Computed values

AlN(10-10) surface with every topmost Al capped by one NH₂ and every topmost N by one H, Al atom (in C3H10AlN2O; bonded to O and N, and to 3 N of the surface) of the adsorbed product of the step N-AlMe(OiPr)* + N2H4 → N-Al(OiPr)(NHNH2)* + CH4 (earlier: AlMe2(OiPr) monomer binds at N-H and loses Me as CH4), coverage 1.08 per nm²; r2SCAN ΔSCF on r2SCAN+rVV10 geometries (remark: its lab check passed, but had no case like this; the product may have lower forms); ΔBE(Al 2p3/2) vs. the substrate peak: 0.23 eV; Al 2p3/2 CLS in the initial-state approximation, relative to the substrate peak: -0.17 eV; Al 2p3/2 final-state shift vs. the substrate line: 0.40 eV
bare α-Al2O3(0001), surface Al atom (bonded to 3 O, and to Se of the adsorbate; 0.3 Å above the adsorbate-free surface's top heavy atom) beside intact adsorbed H2Se, coverage 0.73 per nm²; r2SCAN ΔSCF on r2SCAN+rVV10 geometries (remark: its lab check passed, but had no case like this; at best metastable, as a reacted form is lower); ΔBE(Al 2p3/2) vs. the substrate peak: -0.16 eV; Al 2p3/2 CLS in the initial-state approximation, relative to the substrate peak: -0.36 eV; Al 2p3/2 final-state shift vs. the substrate line: 0.20 eV
2×1-reconstructed Si(100) slab with both atoms of every dimer singly Br-terminated, Al atom (in C2H6Al; bonded to 2 C, and to Br of the surface) of reacted AlMe3 (split into C2H6AlBr (with Br from the slab, with no bond to the surface) and CH3 (on Si)), coverage 0.85 per nm²; PBEsol ΔSCF on r2SCAN+rVV10 geometries (remark: not checked against measurements; other products may be lower); Al 2p3/2 BE shift from Al bound to 3 C in gas-phase TMA: -0.29 eV